At the PBE level, titanium tungsten tantalum silicide (TiW2TaSi4) in Pmm2 shows a lattice constant a of 3.019 Å, a lattice constant b of 7.754 Å and a lattice constant c of 5.211 Å.
According to PBE, the (110) surface of body-centered cubic niobium (11.7 Å slab) has a mean distance to the nearest neighbour of 2.796 Å, a distance between the film's outermost nuclei of 9.153 Å and a shortest distance between two atoms of 2.779 Å.
At the LDA level, Ba substituting for Rb in RbCl in R-3m (under +1% of biaxial strain in the (111) plane, 12.5% Ba) (remark: doubtful: it relaxed to a cell whose proportions differ from the given one's by over 8%) shows a net spin moment of the cell of 0.281 μB and a largest spin moment on one atom of 0.128 μB.
According to r2SCAN+SOC, the (100) surface of intermetallic Ru5Rh2 in C2/m (4.4 Å slab) has a density of states within about 0.2 eV of the Fermi level of 1.483 states/eV per atom.
According to PBE, an O dopant on a N site (ON) in rock-salt yttrium nitride in Fm-3m (substituted fraction x = 1/16) has a calculated widest gap near the Fermi level of 0.252 eV and a calculated gap between filled and empty levels of 0.000 eV. In experiments on undoped YN (Fm-3m), the band gap is 1.5 eV.
According to PBE+D3(BJ), α-cesium lead iodide has an electron effective mass of 0.16 electron masses.
According to HSE06@PBE, the (11-20) surface of AlBNP in P3m1 (9.5 Å slab) has a calculated smallest direct gap of 2.408 eV.
At the PET-OMat-S (machine-learned potential) level, the (100) surface of tantalum platinum silicide (TaPtSi2) in Pmn21 (3.5 Å slab) shows a surface energy of 1.42 J/m².